* tantalum chromium carbide (Ta3CrC4) in #123, vanadium atom occupying a Cr lattice site, 1-in-4 replacement: PBEsol+DMFT largest local d moment surviving at long times in the paramagnet 1.586 μB, largest instantaneous d-shell magnetic moment 2.369 μB
* Ag4Hg2Sn2Se7S in #6: DFT (r2SCAN) formation energy referenced to the Pmn21 phases of Ag2HgSnSe4 and Ag2HgSnS4 0.117 meV atom⁻¹
* barium calcium oxide (BaCaO2) in #123: DFT (r2SCAN) average volume per atom 18.0 Å3/atom
* potassium copper hydride (KCuH2) in #122: hybrid DFT (HSE06) arithmetic mean of the Voigt and Reuss shear moduli 17.95 GPa, aggregate Young's modulus Y (VRH) 45.80 GPa, C11 70.79 GPa, C12 9.22 GPa, C13 26.34 GPa, C33 43.11 GPa